Simulation summary

crystal & space group & system & functional & result & experimental value \\
\hline
Rh$_{5}$Hf & #65 & (100) plane strained biaxially by +3% & MS-PBEl & electronic DOS in a window of about ±0.2 eV centered on the Fermi energy 1.059 states/eV per atom & - \\
GaY & #63 & under uniaxial strain of -2% in the [100] direction & HSE06 & electronic DOS in a window of about ±0.2 eV centered on the Fermi energy 0.634 states/eV per atom; average Fermi velocity 3.603 10⁵ m/s; strain-induced change in total energy 2.997 meV atom⁻¹; σ$_{uniaxial}$ (tensile > 0) -1.975 GPa & - \\
Cu2Sb-type AlMnGe & - & +1% strain along the [100] axis, no transverse cell relaxation & LDA & electronic DOS in a window of about ±0.2 eV centered on the Fermi energy 0.618 states/eV per atom; spin polarization around the Fermi energy -18.81 %; maximum site-projected spin moment 2.144 Bohr magnetons & unstrained AlMnGe (Cu2Sb type, P4/nmm): ordered moment 1.7 μB (for Mn, M(I) site) \\
CuPt2AgAl4 & Pmmm & - & mBEEF & electronic DOS in a window of about ±0.2 eV centered on the Fermi energy 0.247 states/eV per atom & - \\
AlAgPtSc & #216 & - & r2SCAN+D3(BJ)-ATM & electronic DOS in a window of about ±0.2 eV centered on the Fermi energy 0.436 states/eV per atom; average Fermi velocity 6.065 10⁵ m/s & - \\
CoRuMoW & #25 & - & PBEsol & electronic DOS in a window of about ±0.2 eV centered on the Fermi energy 1.047 states/eV per atom; average Fermi velocity 3.533 10⁵ m/s & - \\
Ga$_{2}$CuAuLa & #129 & (001) biaxial strain, ε$_{∥}$ = +1%, ε$_{⊥}$ = 0 & r2SCAN & electronic DOS in a window of about ±0.2 eV centered on the Fermi energy 0.540 states/eV per atom; direction-averaged in-plane stress σ$_{ip}$ (positive for tension) 1.967 GPa & - \\
Al$_{3}$Rh$_{2}$Fe & #123 & - & HSE06 & electronic DOS in a window of about ±0.2 eV centered on the Fermi energy 0.157 states/eV per atom & - \\
Zn8Sn & I4/mmm & - & HSE06 & electronic DOS in a window of about ±0.2 eV centered on the Fermi energy 0.258 states/eV per atom & - \\
Cu$_{3}$MnTe$_{4}$ & #111 & keeping the MnFe$_{3}$Te$_{4}$ lattice & LDA & electronic DOS in a window of about ±0.2 eV centered on the Fermi energy 0.428 states/eV per atom; spin polarization around the Fermi energy 36.83 %; maximum site-projected spin moment 2.629 Bohr magnetons; magneto-crystalline anisotropy energy per atom (positive values indicate an easy axis) 0.012 meV atom⁻¹; volumetric magnetocrystalline anisotropy K$_{mc}$ (positive for easy axis, negative for easy plane) 0.095 MJ/m³; M$_{orb}$ for the most magnetic atomic species 0.110 Bohr magnetons & - \\
CdNi$_{2}$AgSc$_{4}$ & #166 & keeping the Sc$_{4}$AgNi$_{2}$Zn lattice & PBEsol & electronic DOS in a window of about ±0.2 eV centered on the Fermi energy 0.728 states/eV per atom; G$_{Hill}$ 34.15 GPa; E$_{VRH}$ 93.66 GPa; elastic stiffness constant C$_{11}$ 170.5 GPa; elastic stiffness constant C$_{12}$ 100.1 GPa; elastic stiffness constant C$_{13}$ 94.24 GPa & - \\
Ti$_{6}$O & #162 & +2% strain along the [0001] axis, no transverse cell relaxation & WC & electronic DOS in a window of about ±0.2 eV centered on the Fermi energy 0.818 states/eV per atom & - \\
epsilon-NbN & #194 & under 6 GPa & PBEsol & electronic DOS in a window of about ±0.2 eV centered on the Fermi energy 0.540 states/eV per atom & - \\
HfMnC & P-62m & -0.8% biaxial strain in the (0001) plane & LDA & electronic DOS in a window of about ±0.2 eV centered on the Fermi energy 0.558 states/eV per atom & - \\
Ru$_{2}$Cr & #12 & (001) plane strained biaxially by +1.2% & rev-vdW-DF2 & electronic DOS in a window of about ±0.2 eV centered on the Fermi energy 1.063 states/eV per atom & - \\
Bi$_{4}$GaIn$_{3}$ & #166 & - & PBEsol & electronic DOS in a window of about ±0.2 eV centered on the Fermi energy 0.620 states/eV per atom & - \\